Computed values

Task: estimate the r2SCAN on r2SCAN+rVV10 geometries result for a C atom (in a molecule with no bond to the surface; bonded to H and 2 C; one of 5 alike) of intact adsorbed aniline on (2×1)-reconstructed Si(100) surface with one Si–OH and one Si–H per dimer, all Si–OH on the same side of the row (surface coverage 0.85 nm⁻²).
Answer: C Bader charge (ground state) -0.17 e, q_Bader(C) with the core hole (hole charge included) -1.26 e, gain in QTAIM electron population of the adsorbate due to the core hole (exaggerates the charge transfer) 0.07 and initial-state C 1s CLS range over like atoms (max − min) 0.23 eV